Calculated properties

According to r2SCAN, Al₂O(CN₂)₂ in P6₃/mmc, hexagonal has a volumetric mass density of 2.75 g/cc, an E_compound − E_competing phases of 137 meV atom⁻¹ and a cohesive energy (E_coh) of 5.90 eV atom⁻¹.
According to r2SCAN+U, LiNiNbO4 in C2/m has a volumetric mass density of 4.66 g/cc.
According to PBE, half-Heusler GdAuPb has a volumetric mass density of 11.32 g/cc, an E_compound − E_competing phases of -37 meV atom⁻¹, a cohesive energy (E_coh) of 3.92 eV atom⁻¹ and an electronic DOS g(EF) of 0.11 per eV per atom.
According to r2SCAN, YbCuAs2 in P4/nmm has a volumetric mass density of 8.68 g/cc, an E_compound − E_competing phases of -23 meV atom⁻¹, a cohesive energy (E_coh) of 3.70 eV atom⁻¹ and an electronic DOS g(EF) of 0.75 per eV per atom.
At the PBE level, MgZr₃Cu₄ in R-3m, rhombohedral shows a volumetric mass density of 6.72 g/cc, a cohesive energy (E_coh) of 4.41 eV atom⁻¹ and an electronic DOS g(EF) of 0.99 per eV per atom.
At the r2SCAN+D4 level, SbPCl₄F₆ in P4/n, tetragonal shows a volumetric mass density of 2.91 g/cc and an E_compound − E_competing phases of 135 meV atom⁻¹.
According to PBE, VOF in P2₁/c, monoclinic has a volumetric mass density of 4.25 g/cc, an E_compound − E_competing phases of 1 meV atom⁻¹, a cohesive energy (E_coh) of 5.76 eV atom⁻¹ and an electronic DOS g(EF) of 0.56 per eV per atom. In the lab, VOF (rutile, P42/mnm) shows a density of 4.46 g/cm³ (directly observed density).
According to r2SCAN, NaIn₂F₇ in C2, monoclinic has a volumetric mass density of 5.23 g/cc, an E_compound − E_competing phases of 17 meV atom⁻¹ and a cohesive energy (E_coh) of 4.04 eV atom⁻¹.
According to r2SCAN+U, Rb₆V₁₁O₂₈ in Cm, monoclinic has a volumetric mass density of 3.59 g/cc and an E_compound − E_competing phases of 39 meV atom⁻¹.
According to r2SCAN, V₂O₅ in Cc, monoclinic has a volumetric mass density of 4.08 g/cc, an E_compound − E_competing phases of 61 meV atom⁻¹ and a cohesive energy (E_coh) of 5.78 eV atom⁻¹. When V2O5 (Pmmn) is measured, the cohesive energy is 5.6292 eV per atom (0 K). When V2O5 (rhombic, Pmmn) is measured, the density is 3.357 g/cm³ (291 K).
At the r2SCAN level, NiCr₂S₂Cl₄ in P-1, triclinic shows a volumetric mass density of 3.23 g/cc, an E_compound − E_competing phases of 57 meV atom⁻¹ and a cohesive energy (E_coh) of 3.67 eV atom⁻¹.
At the r2SCAN+U+rVV10 level, MnSbF₈ in Cc, monoclinic shows a volumetric mass density of 3.27 g/cc and an E_compound − E_competing phases of 34 meV atom⁻¹.
According to PBE, TiOF₂ in P3₁21, trigonal has a volumetric mass density of 2.95 g/cc, an E_compound − E_competing phases of -50 meV atom⁻¹ and a cohesive energy (E_coh) of 5.98 eV atom⁻¹. Experiment gives TiOF2 (cubic, Pm-3m) a density of 3.09 g/cm³ (X-ray diffraction).
At the PBE level, Re₃Si₄As₃ in Im-3m, cubic shows a volumetric mass density of 8.93 g/cc, a cohesive energy (E_coh) of 5.14 eV atom⁻¹ and an electronic DOS g(EF) of 0.30 per eV per atom.
At the r2SCAN+rVV10 level, RbNaPb₂Se₃ in C2, monoclinic shows a volumetric mass density of 5.30 g/cc, an E_compound − E_competing phases of 79 meV atom⁻¹ and a cohesive energy (E_coh) of 3.19 eV atom⁻¹.
At the r2SCAN level, Fe₅Si₃ in P6₃/mcm, hexagonal shows a volumetric mass density of 6.61 g/cc, a cohesive energy (E_coh) of 4.91 eV atom⁻¹ and an electronic DOS g(EF) of 0.56 per eV per atom. In the lab, Fe5Si3 (P63/mcm) shows a density of 6.55 g/cm³ (hexagonal).
According to r2SCAN, CoCu₂Be₂ in I4/mmm, tetragonal has a volumetric mass density of 7.15 g/cc, an E_compound − E_competing phases of -5 meV atom⁻¹, a cohesive energy (E_coh) of 4.19 eV atom⁻¹ and an electronic DOS g(EF) of 0.21 per eV per atom.
According to r2SCAN, Hf₄Nb₅B₂C₈ in R-3m, rhombohedral has a volumetric mass density of 9.94 g/cc, an E_compound − E_competing phases of -1 meV atom⁻¹, a cohesive energy (E_coh) of 7.76 eV atom⁻¹ and an electronic DOS g(EF) of 0.28 per eV per atom.
At the r2SCAN level, LaCo₂Se₂ in I4/mmm, tetragonal shows a volumetric mass density of 7.72 g/cc, an E_compound − E_competing phases of 455 meV atom⁻¹, a cohesive energy (E_coh) of 4.47 eV atom⁻¹ and an electronic DOS g(EF) of 0.51 per eV per atom.
According to r2SCAN, LuMgBC₂ in I-4m2, tetragonal has a volumetric mass density of 4.59 g/cc, an E_compound − E_competing phases of 173 meV atom⁻¹ and a cohesive energy (E_coh) of 5.70 eV atom⁻¹.
At the PBEsol level, BiNi₅Te₃ in Fm-3m, cubic shows a volumetric mass density of 8.32 g/cc and an electronic DOS g(EF) of 0.90 per eV per atom.
According to LDA, Th₆ScNi₃ in P6₃mc, hexagonal has a volumetric mass density of 11.42 g/cc and an electronic DOS g(EF) of 1.09 per eV per atom.
According to r2SCAN, Y₂Sn₅ in Pmmn, orthorhombic has a volumetric mass density of 6.90 g/cc, an E_compound − E_competing phases of -1 meV atom⁻¹, a cohesive energy (E_coh) of 4.05 eV atom⁻¹ and an electronic DOS g(EF) of 0.38 per eV per atom.
At the r2SCAN level, Li₂BO₂F in Pmc2₁, orthorhombic shows a volumetric mass density of 2.21 g/cc, an E_compound − E_competing phases of 30 meV atom⁻¹ and a cohesive energy (E_coh) of 5.39 eV atom⁻¹.